Computed values

Within r²SCAN, the Mg_C defect in 3C-silicon carbide (charge state +4, Mg relaxed off-center, resembling an interstitial–vacancy pair) is found to have a distance from Mg to C (the 3 nearest C among the neighbors of Mg and of its starting site) of 2.12 Å, a stretching force constant between Mg and C (the 3 nearest C among the neighbors of Mg and of its starting site) of 5.4 eV/Å², a distance from Mg to Si (the 3 nearest Si among the neighbors of Mg and of its starting site) of 2.38 Å, a stretching force constant between Mg and Si (the 3 nearest Si among the neighbors of Mg and of its starting site) of 8.4 eV/Å², a distance from Mg to Si (the 4th nearest Si among the neighbors of Mg and of its starting site) of 3.31 Å and a stretching force constant between Mg and Si (the 4th nearest Si among the neighbors of Mg and of its starting site) of 0.0 eV/Å².

Within PBEsol, the Mg_i defect in cubic diamond (carbon) (uncharged) (remark: from a small supercell, whose images affect the defect strongly) is found to have a distance from Mg to C (the 4th to 5th nearest C) of 1.82 Å, a stretching force constant between Mg and C (the 4th to 5th nearest C) of 21.6 eV/Å², a distance from Mg to C (the 6th to 7th nearest C) of 1.91 Å, a stretching force constant between Mg and C (the 6th to 7th nearest C) of 15.0 eV/Å², a distance from Mg to C (the 8th to 9th nearest C) of 1.95 Å and a stretching force constant between Mg and C (the 8th to 9th nearest C) of 12.7 eV/Å².